First-principles data

1. amorphous indium gallium zinc oxide with an atomic ratio of In:Ga:Zn = 2:1:1, O atom (bonded to 1 Ga and 2 Zn at 1.83 to 1.96 Å), pristine, quenched model 7: r2SCAN meta-GGA (remark: such values missed their lab check; a learned potential made the glass) ¹⁷O quadrupolar coupling constant C_Q 5.33 MHz, quadrupolar asymmetry parameter ηQ 0.36
2. silicon-I, H_Si, q = +1, H displaced from the lattice site on relaxation, similar to a vacancy–interstitial complex: DFT (PBEsol) (remark: from a small supercell, whose images affect the defect strongly; rough, as an atom is too loosely held to be harmonic; sensitive to a small gap between the defect's levels) minimum principal value of the onsite force-constant tensor Φii of the hydrogen atom 1.0 eV/Å², H self-force constant in the principal direction of intermediate stiffness 1.0 eV/Å², on-site spring constant k_max of hydrogen in the direction of greatest stiffness 15.1 eV/Å²